Simulation summary

Task: estimate the r2SCAN + SOC result for (C2H10N2)(C4H2O4) (space group P-1).
Answer: VB spin splitting 0.00 meV, linear-in-k valence-band spin-splitting parameter 0.00 eV Å, conduction-band spin splitting Δc 0.00 meV and spin-splitting parameter α of the conduction band 0.00 eV Å

Q: What does r2SCAN + SOC give for monoclinic NaMoSbO5 (space group P21/c)?
A: The VB spin splitting is 0.00 meV, the linear-in-k valence-band spin-splitting parameter is 0.00 eV Å, the conduction-band spin splitting Δc is 0.00 meV and the spin-splitting parameter α of the conduction band is 0.00 eV Å.

Q: What does r2SCAN + SOC give for Sb2O2(Se2O5)(SeO3)2 (space group Pc)?
A: The VB spin splitting is 0.00 meV and the conduction-band spin splitting Δc is 0.00 meV.

Task: estimate the r2SCAN + SOC result for K7NbAs4 (space group Pmn21).
Answer: VB spin splitting 12 meV, linear-in-k valence-band spin-splitting parameter 0.11 eV Å and conduction-band spin splitting Δc 0.00 meV

Task: estimate the r2SCAN + SOC result for triclinic C16H11BrCl2O2 (space group P-1).
Answer: VB spin splitting 0.00 meV, linear-in-k valence-band spin-splitting parameter 0.00 eV Å, conduction-band spin splitting Δc 0.00 meV and spin-splitting parameter α of the conduction band 0.00 eV Å

Task: estimate the r2SCAN + SOC result for NH4SCN (space group P21/c).
Answer: VB spin splitting 0.00 meV, linear-in-k valence-band spin-splitting parameter 0.00 eV Å, conduction-band spin splitting Δc 0.00 meV and spin-splitting parameter α of the conduction band 0.00 eV Å

Q: What does r2SCAN + SOC give for Ag2SnSe3 (space group Cmc21)?
A: The VB spin splitting is 41 meV, the linear-in-k valence-band spin-splitting parameter is 1.6 eV Å, the conduction-band spin splitting Δc is 7 meV and the spin-splitting parameter α of the conduction band is 0.70 eV Å.

Task: estimate the r2SCAN + SOC result for hexagonal SrBi2O6 (space group P63/mcm).
Answer: VB spin splitting 0.00 meV, linear-in-k valence-band spin-splitting parameter 0.00 eV Å, conduction-band spin splitting Δc 0.00 meV and spin-splitting parameter α of the conduction band 0.00 eV Å

Q: What does r2SCAN + SOC give for triclinic C22H28I2N4O2PtS2 (space group P-1)?
A: The VB spin splitting is 0.00 meV, the linear-in-k valence-band spin-splitting parameter is 0.00 eV Å, the conduction-band spin splitting Δc is 0.00 meV and the spin-splitting parameter α of the conduction band is 0.00 eV Å.

Q: What does r2SCAN + SOC give for triclinic La6OsI10 (space group P-1)?
A: The VB spin splitting is 0.00 meV, the linear-in-k valence-band spin-splitting parameter is 0.00 eV Å, the conduction-band spin splitting Δc is 0.00 meV and the spin-splitting parameter α of the conduction band is 0.00 eV Å.

Q: What does r2SCAN + SOC give for monoclinic C14H15ClO2 (space group P21)?
A: The VB spin splitting is 0.00 meV and the conduction-band spin splitting Δc is 0.00 meV.

Q: What does r2SCAN + SOC give for monoclinic C6H4Au2Cl6N2S2 (space group C2/c)?
A: The VB spin splitting is 0.00 meV, the linear-in-k valence-band spin-splitting parameter is 0.00 eV Å, the conduction-band spin splitting Δc is 0.00 meV and the spin-splitting parameter α of the conduction band is 0.00 eV Å.